N5 Y1 Zr4 (I4/m, #87) / r²SCAN (remark: 100% if the elements aren't told apart) / share of the equilibrium shape on its main form of face 66 %
Hg1 N1 O2 (P21/c, #14), temperature: 300, doping: 20 / scattering in proportion to the density of states in r2SCAN with spin-orbit coupling / Seebeck coefficient with 10²⁰ electrons per cm³ at 300 K, with scattering in proportion to the density of states -149 μV/K / Seebeck coefficient with 10²⁰ holes per cm³ at 300 K, with scattering in proportion to the density of states 123 μV/K
Bi2 Sr1 Zn1 (I4/mmm, #139) / r2SCAN+rVV10 / net moment 0.00 μB per atom
Al1 O4 Ta1 (I41md, #109) / r²SCAN / net moment 0.00 μB per atom
Mo1 N2 Zr1 (R-3m, #166) / r²SCAN / density 8.10 g/cm³ / energy above competing phases 218 meV/atom / cohesive energy 6.28 eV/atom / states at Fermi level 0.50 per eV per atom
B1 Be1 Fe4 Si2 (I4/mcm, #140) / r²SCAN / largest atomic moment 2.06 μB / magnetisation 0.00 T / size of the spin polarisation at Fermi level 0.00 % / lead of parallel spins over the best other order -35 meV per magnetic atom
La1 O4 Y1(010) (Cm, #8) / the study of adsorption in HSE06 (starting from r2SCAN's structures) / adsorption energy of F by HSE06 -0.04 eV
La2Sc2O (P4/mmm), (111) surface / r2SCAN+rVV10 / surface energy 1.00 J/m²
As3 Ba1 Pd5(001) (Cmcm, #63), slab: large / RPBE / adsorption energy of O by RPBE 0.12 eV
Pd9 Si2 (Pnma, #62), phosphorus interstitial / r²SCAN / binding energy of one added P atom 1.44 eV / volume that one added P atom takes up 14.1 Å³ / change of the cell's net moment with one P atom added 0.00 μB
Ag1 La3 S7 Sn1 (P63, #173) / HSE06 / calculated least direct gap 3.08 eV / calculated band gap with spin-orbit coupling 2.94 eV
Ga4GeC4 (P63mc) / HSE06 / calculated least direct gap 2.32 eV / calculated band gap with spin-orbit coupling 1.49 eV
S4 Sc5 Si1 (I4/m, #87) / r²SCAN / density 3.46 g/cm³ / energy above competing phases 2 meV/atom / cohesive energy 5.54 eV/atom / states at Fermi level 0.40 per eV per atom
Sc5Se6 (C2/m) / r2SCAN+rVV10 / elongation of the equilibrium shape 1 / flatness of the equilibrium shape 1.01 / share of the equilibrium shape on its main form of face 65 % / mean surface energy of the equilibrium shape 0.664 J/m² / formation energy of a 5 nm particle -1.832 eV per atom / sphericity of the equilibrium shape 0.82
GeC6P2H18Cl4(10-2) (P21/c, #14) / r2SCAN+rVV10 / surface energy 0.13 J/m²
Ca3 Ga3 Ni2(010) (Cmcm, #63) / RPBE / adsorption energy of H by RPBE -0.35 eV / adsorption energy of CO by RPBE -1.278 eV / adsorption energy of H less that of CO by RPBE 0.93 eV